aqueous oxidation of the Ge-H bond of GeH2(GeH3)-H (a cluster model of germanium) by H2O2 with F⁻, 3 further explicit waters, etchant at 1 mol/L, its parts already together, one-step oxidation | B3LYP-D4/C-PCM (remark: this method missed its lab check; B3LYP-D4 and ωB97M-V disagree, so the saddle may be misplaced; ωB97M-V's barriers for Ge and SiGe are far above those from measured etch rates) | free energy rise between the two structures that determine the ωB97M-V barrier (25 °C): 123.4 kJ mol⁻¹
Si-Si bond-cleavage reaction of Si(OH)₃-SiH₂BH₃⁻ with HF₂⁻ in aqueous medium (B-doped Si cluster model), 3 further explicit waters, etchant at 1 mol/L, associative path | B3LYP-D4/C-PCM (remark: this method missed its lab check; continuum solvation is poor at so high a charge) | free energy rise between the two structures that determine the ωB97M-V barrier (25 °C): 148.6 kJ mol⁻¹
Si–N bond cleavage by H₃PO₄ together with H₃O⁺ in the silicon nitride cluster model Si(NH₂)F₂-N(SiH₃)₂ in aqueous solution, 3 further explicit waters, etchant at 1 mol/L, its parts already together, associative path | B3LYP-D4/C-PCM (remark: this method missed its lab check; probably overstates the barrier, as another protonated group would leave first; ωB97M-V's Si-N barriers are far below those from measured etch rates) | free energy rise between the two structures that determine the ωB97M-V barrier (25 °C): 29.4 kJ mol⁻¹
acid hydrolysis of the Si–Ge bond in the SiGe cluster model Si(GeH₃)₃-GeH₃ by aqueous H₃O⁺, 3 further explicit waters, etchant at 1 mol/L, direct path with no adduct | B3LYP-D4/C-PCM (remark: this method missed its lab check; probably too high, as the hydronium must stay beside the bond; ωB97M-V's barriers for Ge and SiGe are far above those from measured etch rates) | free energy rise between the two structures that determine the ωB97M-V barrier (25 °C): 202.4 kJ mol⁻¹
aqueous H₂O₂/F⁻ oxidation of the edge SiH₂-Si bond on an H-terminated Si10 cage representing Si(100), 3 further explicit waters, etchant at 1 mol/L, its parts already together, multistep oxidation | B3LYP-D4/C-PCM (remark: this method missed its lab check) | free energy rise between the two structures that determine the ωB97M-V barrier (25 °C): 101.4 kJ mol⁻¹
the aqueous cleavage of the Si-Si bond of Si(OH)-Si at a corner of a ten-atom cage cut from silicon and capped with H, as on a (111) face (a cluster model of silicon) by water (helped by H3PO4), 3 further explicit waters, etchant at 1 mol/L, associative path | B3LYP-D4/C-PCM (remark: this method missed its lab check) | free energy rise between the two structures that determine the ωB97M-V barrier (25 °C): 110.4 kJ mol⁻¹
aqueous-phase oxidation of SiH₂(OH)-GeH₃ (a cluster representing SiGe) at the Si-Ge bond by the ClO⁻ ion, 3 further explicit waters, etchant at 1 mol/L, one-step oxidation | B3LYP-D4/C-PCM (remark: this method missed its lab check; only the oxidant's O transfer was searched, and its Cl transfer may be much faster; ωB97M-V's barriers for Ge and SiGe are far above those from measured etch rates) | free energy rise between the two structures that determine the ωB97M-V barrier (25 °C): 45.4 kJ mol⁻¹
the aqueous oxidation of the Si-Si bond of SiH(OH)-Si on an edge of a ten-atom cage cut from silicon and capped with H, as on a (100) face (a cluster model of silicon) by ClO⁻, 3 further explicit waters, etchant at 1 mol/L, multistep oxidation | B3LYP-D4/C-PCM (remark: this method missed its lab check; only the oxidant's O transfer was searched, and its Cl transfer may be much faster) | free energy rise between the two structures that determine the ωB97M-V barrier (25 °C): 50.2 kJ mol⁻¹
Zr-O bond-breaking reaction in aqueous etching of Zr silicate by the F⁻ ion (cluster model ZrF₃-OSi(OH)₃), 3 further explicit waters, etchant at 1 mol/L, a path on which the metal first binds the new group | B3LYP-D4/C-PCM (remark: this method missed its lab check; rough, as its top isn't a saddle; the metal has fewer neighbors than in many solids, so may react far more easily than its film; the metal may hold too few waters; ωB97M-V's barriers on metals are below measured ones; forms with a further bridge, which can be much lower, were left out) | free energy rise between the two structures that determine the ωB97M-V barrier (25 °C): 54.1 kJ mol⁻¹
the aqueous cleavage of the Ga-N bond of GaCl2(H2O)-NHGa(OH)2(H2O) (a cluster model of GaN) by water, 3 further explicit waters, in pure water, hydrolysis | B3LYP-D4/C-PCM (remark: this method missed its lab check; the metal has fewer neighbors than in many solids, so may react far more easily than its film; the metal may hold too few waters; ωB97M-V's barriers on metals are below measured ones; forms with a further bridge, which can be much lower, were left out) | free energy rise between the two structures that determine the ωB97M-V barrier (25 °C): 42.9 kJ mol⁻¹
aqueous cleavage of the Ge-Ge bond of GeH-Ge at a corner of a ten-atom cage cut from germanium and capped with H, as on a (111) face (a cluster model of germanium) by F⁻, 3 further explicit waters, etchant at 1 mol/L, direct path with no adduct | B3LYP-D4/C-PCM (remark: this method missed its lab check; ωB97M-V's barriers for Ge and SiGe are far above those from measured etch rates) | free energy rise between the two structures that determine the ωB97M-V barrier (25 °C): 171.2 kJ mol⁻¹
aqueous-phase attack of the H₂PO₄⁻ ion that cleaves the Si–N bond of Si(NH₂)₂F-NHSiH₃ (a cluster representing silicon nitride), 3 further explicit waters, etchant at 1 mol/L, associative path | B3LYP-D4/C-PCM (remark: this method missed its lab check; probably overstates the barrier, as another protonated group would leave first; rough, as its top isn't a saddle; B3LYP-D4 and ωB97M-V disagree, so the saddle may be misplaced; ωB97M-V's Si-N barriers are far below those from measured etch rates) | free energy rise between the two structures that determine the ωB97M-V barrier (25 °C): 34.8 kJ mol⁻¹
Ge–O bond breaking by H₃PO₄(aq) in the oxide of SiGe modeled as a Ge(OH)₃-OSiH₃ cluster, 4 further explicit waters, etchant at 1 mol/L, associative path | B3LYP-D4/C-PCM (remark: this method missed its lab check) | free energy rise between the two structures that determine the ωB97M-V barrier (25 °C): 33.1 kJ mol⁻¹
Si–N bond-breaking reaction of the SiCN model cluster Si(CH₃)₂(NH₂)-NHSiH₃ with HO₂⁻ (O–O bond retained) in water, 3 further explicit waters, etchant at 1 mol/L, associative path | B3LYP-D4/C-PCM (remark: this method missed its lab check; ωB97M-V's Si-N barriers are far below those from measured etch rates) | free energy rise between the two structures that determine the ωB97M-V barrier (25 °C): 90.3 kJ mol⁻¹
aq. Br₂ oxidation of GeH₂(OH)-TeGeH₃ (Ge-Te bond, GeTe cluster model), 3 further explicit waters, etchant at 1 mol/L, multistep oxidation | B3LYP-D4/C-PCM (remark: this method missed its lab check) | free energy rise between the two structures that determine the ωB97M-V barrier (25 °C): 31.9 kJ mol⁻¹
splitting of the Si–N linkage of Si(NH₂)₂(OH)-N(SiH₃)₂ (a molecular model of silicon nitride) by a pair of HF molecules in aqueous media, 3 further explicit waters, etchant at 1 mol/L, its parts already together, associative path | B3LYP-D4/C-PCM (remark: this method missed its lab check; probably overstates the barrier, as another protonated group would leave first; ωB97M-V's Si-N barriers are far below those from measured etch rates) | free energy rise between the two structures that determine the ωB97M-V barrier (25 °C): 70.3 kJ mol⁻¹
aqueous Ge-Si scission with HF₂⁻ as the etching species (GeH₂F-SiH₃ cluster for SiGe), 3 further explicit waters, etchant at 1 mol/L, associative path | B3LYP-D4/C-PCM (remark: this method missed its lab check; rough, as its top isn't a saddle; ωB97M-V's barriers for Ge and SiGe are far above those from measured etch rates) | free energy rise between the two structures that determine the ωB97M-V barrier (25 °C): 174.2 kJ mol⁻¹
aqueous cleavage of the Si-B bond of SiH2(OH)-BH3⁻ (a cluster model of boron-doped silicon) by F⁻ with NH4⁺, 3 further explicit waters, etchant at 1 mol/L, its parts already together, direct path with no adduct | B3LYP-D4/C-PCM (remark: this method missed its lab check) | free energy rise between the two structures that determine the ωB97M-V barrier (25 °C): 114.4 kJ mol⁻¹
acid hydrolysis of the Si–N bond in the silicon nitride cluster model Si(NH₂)₃-NH₂ by H₃O⁺ in aqueous solution, no further explicit waters, etchant at 1 mol/L, associative path | B3LYP-D4/C-PCM (remark: this method missed its lab check; with so few waters the barrier may be far off; ωB97M-V's Si-N barriers are far below those from measured etch rates) | free energy rise between the two structures that determine the ωB97M-V barrier (25 °C): 78.7 kJ mol⁻¹
aqueous-phase attack of the H₂PO₄⁻ ion that cleaves the Si–N bond of Si(NH₂)F₂-N(SiH₃)₂ (a cluster representing silicon nitride), 3 further explicit waters, etchant at 1 mol/L, associative path | B3LYP-D4/C-PCM (remark: this method missed its lab check; rough, as its top isn't a saddle; ωB97M-V's Si-N barriers are far below those from measured etch rates) | free energy rise between the two structures that determine the ωB97M-V barrier (25 °C): 27.8 kJ mol⁻¹
the aqueous oxidation of the Si-Si bond of SiH(NH2)2-SiH3 (a cluster model of silicon-rich nitride) by peracetic acid, 3 further explicit waters, etchant at 1 mol/L, multistep oxidation | B3LYP-D4/C-PCM (remark: this method missed its lab check) | free energy rise between the two structures that determine the ωB97M-V barrier (25 °C): 31.3 kJ mol⁻¹
wet-etch step in which aqueous F⁻ breaks the Zr-O bond of the ZrO₂ cluster model Zr(OH)₃-OZr(OH)₃, 1 further explicit water, etchant at 1 mol/L, a path on which the metal first binds the new group | B3LYP-D4/C-PCM (remark: this method missed its lab check; the metal has fewer neighbors than in many solids, so may react far more easily than its film; the metal may hold too few waters; with so few waters the barrier may be far off; ωB97M-V's barriers on metals are below measured ones; forms with a further bridge, which can be much lower, were left out) | free energy rise between the two structures that determine the ωB97M-V barrier (25 °C): 63.7 kJ mol⁻¹
acid hydrolysis of the Si–Ge bond in the SiGe cluster model SiH(OH)₂-GeH₃ by aqueous H₃O⁺, 3 further explicit waters, etchant at 1 mol/L, direct path with no adduct | B3LYP-D4/C-PCM (remark: this method missed its lab check; probably too high, as the hydronium must stay beside the bond; ωB97M-V's barriers for Ge and SiGe are far above those from measured etch rates) | free energy rise between the two structures that determine the ωB97M-V barrier (25 °C): 129.1 kJ mol⁻¹
aqueous-phase germanium–silicon bond oxidation of GeH₃-SiH₃ (a model cluster for SiGe) with H₂O₂ as the oxidant and F⁻ present, 3 further explicit waters, etchant at 1 mol/L, its parts already together, multistep oxidation | B3LYP-D4/C-PCM (remark: this method missed its lab check; ωB97M-V's barriers for Ge and SiGe are far above those from measured etch rates) | free energy rise between the two structures that determine the ωB97M-V barrier (25 °C): 99.6 kJ mol⁻¹
the aqueous cleavage of the Sc-N bond of ScCl2(H2O)-NHSc(OH)2(H2O) (a cluster model of ScN) by HF2⁻, 3 further explicit waters, etchant at 1 mol/L, a path on which the metal first binds the new group | B3LYP-D4/C-PCM (remark: this method missed its lab check; rough, as its top isn't a saddle; the metal has fewer neighbors than in many solids, so may react far more easily than its film; the metal may hold too few waters; ωB97M-V's barriers on metals are below measured ones; forms with a further bridge, which can be much lower, were left out) | free energy rise between the two structures that determine the ωB97M-V barrier (25 °C): 54.5 kJ mol⁻¹
aqueous-phase hydrolysis of the Al-O linkage by water in the Al(OH)F(H₂O)-OAl(OH)₂(H₂O) cluster representing Al₂O₃, 3 further explicit waters, in pure water, hydrolysis | B3LYP-D4/C-PCM (remark: this method missed its lab check; the metal has fewer neighbors than in many solids, so may react far more easily than its film; the metal may hold too few waters; ωB97M-V's barriers on metals are below measured ones; forms with a further bridge, which can be much lower, were left out) | free energy rise between the two structures that determine the ωB97M-V barrier (25 °C): 35.9 kJ mol⁻¹
acid hydrolysis of the Ti–O bond in the TiO₂ cluster model Ti(OH)F₂-OTi(OH)₃ by aqueous H₃O⁺, 3 further explicit waters, etchant at 1 mol/L, hydrolysis | B3LYP-D4/C-PCM (remark: this method missed its lab check; the metal has fewer neighbors than in many solids, so may react far more easily than its film; the metal may hold too few waters; ωB97M-V's barriers on metals are below measured ones; forms with a further bridge, which can be much lower, were left out) | free energy rise between the two structures that determine the ωB97M-V barrier (25 °C): 38.6 kJ mol⁻¹
Si–Ge bond cleavage in Si(OH)₂F-GeH₃ (a cluster model of SiGe) by HF in aqueous solution, 3 further explicit waters, etchant at 1 mol/L, associative path | B3LYP-D4/C-PCM (remark: this method missed its lab check; ωB97M-V's barriers for Ge and SiGe are far above those from measured etch rates) | free energy rise between the two structures that determine the ωB97M-V barrier (25 °C): 77.8 kJ mol⁻¹
Ga–O bond cleavage in GaF₂(H₂O)-OGa(OH)₂(H₂O) (a cluster model of Ga₂O₃) by HCl in aqueous solution, 3 further explicit waters, etchant at 1 mol/L, its parts already together, a path on which the metal first binds the new group | B3LYP-D4/C-PCM (remark: this method missed its lab check; the metal has fewer neighbors than in many solids, so may react far more easily than its film; the metal may hold too few waters; ωB97M-V's barriers on metals are below measured ones; forms with a further bridge, which can be much lower, were left out) | free energy rise between the two structures that determine the ωB97M-V barrier (25 °C): 22.0 kJ mol⁻¹
aqueous Ti-O scission with OH⁻ as the etching species (Ti(OH)F₂-OTi(OH)₃ cluster for TiO₂), 3 further explicit waters, etchant at 1 mol/L, hydrolysis | B3LYP-D4/C-PCM (remark: this method missed its lab check; the metal has fewer neighbors than in many solids, so may react far more easily than its film; the metal may hold too few waters; ωB97M-V's barriers on metals are below measured ones; forms with a further bridge, which can be much lower, were left out) | free energy rise between the two structures that determine the ωB97M-V barrier (25 °C): 46.6 kJ mol⁻¹
Si-N bond scission by aqueous HF in SiF₃-NHSi(NH₂)₃ (a model cluster for Si3N4), 3 further explicit waters, etchant at 1 mol/L, associative path | B3LYP-D4/C-PCM (remark: this method missed its lab check; another path, with a much lower barrier, may be taken instead; ωB97M-V's Si-N barriers are far below those from measured etch rates) | free energy rise between the two structures that determine the ωB97M-V barrier (25 °C): 48.0 kJ mol⁻¹
hafnium silicate model compound SiF₃-OHf(OH)₃ undergoing H₃PO₄-facilitated Si–O hydrolysis in water, 3 further explicit waters, etchant at 1 mol/L, associative path | B3LYP-D4/C-PCM (remark: this method missed its lab check; the metal has fewer neighbors than in many solids, so may react far more easily than its film; the metal may hold too few waters; forms with a further bridge, which can be much lower, were left out) | free energy rise between the two structures that determine the ωB97M-V barrier (25 °C): 61.2 kJ mol⁻¹